Simulation summary

formula  space group  functional  bulk modulus K [GPa]
Ti2MnIr2CuGa2  P-4m2  DFT (PBEsol)  217
monoclinic Ga4 In2 S3 Se2 Te1  Cm  MACE-MPA-0+D3(BJ) (machine-learned potential)  27
orthorhombic ordered Ga0.5Al0.5As0.75Sb0.25  Cmm2  DFT (PBEsol)  65
tetragonal Ni2 Pb1 Pt1  I-4m2  DFT (PBEsol)  181